First-principles data

When ScNiRuAl in Pmmm is calculated with DFT (r2SCAN), the Im ε_inter at ħω = 0.5 eV is 55, the Im ε_inter at ħω = 0.75 eV is 42, the Im ε_inter at ħω = 1 eV is 33, the Im ε_inter at ħω = 1.25 eV is 35, the Im ε_inter at ħω = 1.5 eV is 34 and the Im ε_inter at ħω = 2 eV is 19. We ran DFT (r2SCAN) on Ba2Rh2In in Immm and found that its Im ε_inter at ħω = 3 eV is 13 and its Im ε_inter at ħω = 5 eV is 3.7. When Zn2Ga2Bi in I4/mmm is calculated with DFT (r2SCAN), the Im ε_inter at ħω = 3 eV is 10 and the Im ε_inter at ħω = 5 eV is 2.3. When Y4Pd12P in Im-3m is calculated with DFT (r2SCAN), the Im ε_inter at ħω = 0.5 eV is 43, the Im ε_inter at ħω = 0.75 eV is 32, the Im ε_inter at ħω = 1 eV is 34, the Im ε_inter at ħω = 1.25 eV is 18, the Im ε_inter at ħω = 1.5 eV is 22 and the Im ε_inter at ħω = 2 eV is 21. When RhIr3 in Cmmm is calculated with DFT (r2SCAN), the Im ε_inter at ħω = 0.5 eV is 90, the Im ε_inter at ħω = 0.75 eV is 67, the Im ε_inter at ħω = 1 eV is 49, the Im ε_inter at ħω = 1.25 eV is 40, the Im ε_inter at ħω = 1.5 eV is 37 and the Im ε_inter at ħω = 2 eV is 36. When PtSbAs in P21/c is calculated with DFT (r2SCAN), the Im ε_inter at ħω = 0.5 eV is 4.9, the Im ε_inter at ħω = 0.75 eV is 6.7, the Im ε_inter at ħω = 1 eV is 6.3, the Im ε_inter at ħω = 1.25 eV is 15, the Im ε_inter at ħω = 1.5 eV is 21 and the Im ε_inter at ħω = 2 eV is 25. When Ag2CuSbSe4 in I-42m is calculated with r²SCAN+rVV10, the Im ε_inter at ħω = 3 eV is 8.7 and the Im ε_inter at ħω = 5 eV is 6.3. We ran DFT (r2SCAN) on Y3Sc2Mg in P4/mmm and found that its Im ε_inter at ħω = 3 eV is 9.2 and its Im ε_inter at ħω = 5 eV is 5.3. We ran DFT (r2SCAN) on YPd4Si2 in P42/mnm and found that its Im ε_inter at ħω = 3 eV is 9.1 and its Im ε_inter at ħω = 5 eV is 6.9. When Zr4PdC2 in Cmcm is calculated with DFT (r2SCAN), the Im ε_inter at ħω = 0.5 eV is 55, the Im ε_inter at ħω = 0.75 eV is 45, the Im ε_inter at ħω = 1 eV is 34, the Im ε_inter at ħω = 1.25 eV is 26, the Im ε_inter at ħω = 1.5 eV is 19 and the Im ε_inter at ħω = 2 eV is 13. We ran DFT (r2SCAN) on PdZr3S6 in R-3 and found that its Im ε_inter at ħω = 3 eV is 7.5 and its Im ε_inter at ħω = 5 eV is 5.5. We ran DFT (r2SCAN) on LaMgCu10 in Pmmm and found that its Im ε_inter at ħω = 3 eV is 10 and its Im ε_inter at ħω = 5 eV is 5.4. When Mg3RuZn8 in P3m1 is calculated with DFT (r2SCAN), the Im ε_inter at ħω = 3 eV is 20 and the Im ε_inter at ħω = 5 eV is 5.4. We ran DFT (r2SCAN) on TiPd5Ge in P4/mmm and found that its Im ε_inter at ħω = 3 eV is 20 and its Im ε_inter at ħω = 5 eV is 6.9. We ran DFT (r2SCAN) on Ba3Ga2GeSi in Imm2 and found that its Im ε_inter at ħω = 3 eV is 13 and its Im ε_inter at ħω = 5 eV is 6.7. When Pd5AuP2 in Immm is calculated with DFT (r2SCAN), the Im ε_inter at ħω = 3 eV is 10 and the Im ε_inter at ħω = 5 eV is 7.0. When V2CuAl in P21/m is calculated with DFT (r2SCAN), the Im ε_inter at ħω = 3 eV is 23 and the Im ε_inter at ħω = 5 eV is 8.5. We ran DFT (r2SCAN) on BaIn3 in Cmcm and found that its Im ε_inter at ħω = 0.5 eV is 58, its Im ε_inter at ħω = 0.75 eV is 52, its Im ε_inter at ħω = 1 eV is 43, its Im ε_inter at ħω = 1.25 eV is 30, its Im ε_inter at ħω = 1.5 eV is 29 and its Im ε_inter at ħω = 2 eV is 32. We ran DFT (r2SCAN) on Mg3Rh2AuIn3 in P-62m and found that its Im ε_inter at ħω = 0.5 eV is 86, its Im ε_inter at ħω = 0.75 eV is 49, its Im ε_inter at ħω = 1 eV is 29, its Im ε_inter at ħω = 1.25 eV is 20, its Im ε_inter at ħω = 1.5 eV is 15 and its Im ε_inter at ħω = 2 eV is 16. We ran DFT (r2SCAN) on Nb5Al4 in P63/mcm and found that its Im ε_inter at ħω = 0.5 eV is 64, its Im ε_inter at ħω = 0.75 eV is 54, its Im ε_inter at ħω = 1 eV is 44, its Im ε_inter at ħω = 1.25 eV is 37, its Im ε_inter at ħω = 1.5 eV is 29 and its Im ε_inter at ħω = 2 eV is 20. We ran DFT (r2SCAN) on Sr3Pd2Zn9 in Immm and found that its Im ε_inter at ħω = 0.5 eV is 95, its Im ε_inter at ħω = 0.75 eV is 58, its Im ε_inter at ħω = 1 eV is 36, its Im ε_inter at ħω = 1.25 eV is 26, its Im ε_inter at ħω = 1.5 eV is 22 and its Im ε_inter at ħω = 2 eV is 13. When MgTi8S16 in P-3m1 is calculated with r²SCAN+rVV10, the Im ε_inter at ħω = 3 eV is 4.2 and the Im ε_inter at ħω = 5 eV is 10. We ran DFT (r2SCAN) on Sr2CuZn3 in Fmmm and found that its Im ε_inter at ħω = 0.5 eV is 59, its Im ε_inter at ħω = 0.75 eV is 21, its Im ε_inter at ħω = 1 eV is 11, its Im ε_inter at ħω = 1.25 eV is 17, its Im ε_inter at ħω = 1.5 eV is 18 and its Im ε_inter at ħω = 2 eV is 6.6. We ran DFT (r2SCAN) on Nb5MoMn4 in P4/mmm and found that its Im ε_inter at ħω = 3 eV is 26 and its Im ε_inter at ħω = 5 eV is 17.